Calculations on the (001) surface of ZrAl3 (I4/mmm) (outer planes as cut: Al2/Al/Zr/Al2 at depths of 0.0/2.2/2.3/4.3 Å, axes: 4.0 × 4.0 × 17.3 Å) with optB88-vdW//rev-vdW-DF2 (remark: not checked against measurements) yield a surface energy (at mid-range chemical potentials) of 1.46 J/m².
Calculations on a freestanding Ga₂O₃ membrane with (001) faces and 6 cation layers, taken from the β polymorph (C2/m) (indices based on a 12.2 × 3.0 × 5.8 Å unit cell, 2×1 supercell, coverage of 1 NH₃ per 37 Å² on each side) with r2SCAN+rVV10 (remark: not checked against measurements) yield a surface energy (mean of both faces, relative to the crystal and free NH3 at 0 K) of 0.86 J/m², an energy relative to the bulk β (C2/m) phase and free NH3 at 0 K of 167.6 meV per cation and a mean NH₃ uptake energy per molecule, relative to the adsorbate-free film (negative if downhill) of -2.336 eV.
With r2SCAN+rVV10, we obtain for a free-standing (001) film of 4 cation layers cut from tetragonal (P42/nmc) Hf0.5Zr0.5O2 (indexed on a 3.6 × 3.6 × 5.2 Å cell, Hf and Zr in alternate planes, with 2 H2O taken up on each face per 26 Å² cell) (remark: this method missed its lab check; it may have no barrier to the lower form; only metastable) a surface energy (mean of both faces, relative to the crystal and free H2O at 0 K) of -0.01 J/m² and a mean H₂O uptake energy per molecule, relative to the adsorbate-free film (negative if downhill) of -1.350 eV.
Calculations on an m-ZrO₂ (111) slab in vacuum (P21/c, 2 cation layers) (2 F in place of one O, substitution density 4 per 49 Å² on each surface) with one-shot HSE06 on r2SCAN+rVV10 orbitals and geometries (remark: not checked against measurements) yield a surface energy (mean of both faces, relative to the crystal and free HF and H2O at 0 K) of -0.74 J/m², a relative energy (references: monoclinic P21/c bulk, free HF and free H₂O, 0 K) of -567.6 meV per cation, a reaction energy relative to the bare film per O replaced by 2 F, consuming HF and releasing H₂O (negative if favorable) of -1.509 eV and an IP − IP_bare (each from the bulk valence band edge and averaged over both faces) of 2.82 eV.
With LDA on r2SCAN+rVV10 geometries, we obtain for a freestanding (100)-oriented cubic Fm-3m HfO₂ thin film with a thickness of 5 cation layers (clean surface, symmetry-constrained) (remark: not checked against measurements; keeps its phase only while its symmetry is held) a surface energy (mean of both faces) of 2.17 J/m², an energy with respect to the bulk monoclinic (P21/c) phase of 853.9 meV per cation and an absolute value of the vacuum-level discontinuity across the film of 0.00 eV.
With rev-vdW-DF2, we obtain for a (310) slab of CuAl (C2/m, monoclinic) (outer planes as cut: Cu/Al/Cu/Cu at depths of 0.0/0.3/0.6/0.8 Å, axes: 12.1 × 4.1 × 6.9 Å) (remark: not checked against measurements) a surface energy (at mid-range chemical potentials) of 1.66 J/m², a surface energy (Al-poor limit) of 1.65 J/m² and a surface energy (Al-rich limit) of 1.68 J/m².
With PBEsol on r2SCAN+rVV10 geometries, we obtain for a free-standing (01-11) film of 8 cation layers cut from hexagonal (P-3m1) La2O3 (indices in the a, b, c = 3.9, 3.9, 6.1 Å setting, adsorbate-free) (remark: not checked against measurements) a surface energy (mean of both faces) of 0.72 J/m², an energy relative to the bulk hexagonal (P-3m1) phase of 153.9 meV per cation and an absolute value of the vacuum-level discontinuity across the film of 0.00 eV.
With RPBE on rescaled PBEsol geometries, we obtain for the (110) surface of RuAl (Pm-3m) (unreconstructed) (remark: not checked against measurements) a surface energy of 2.06 J/m².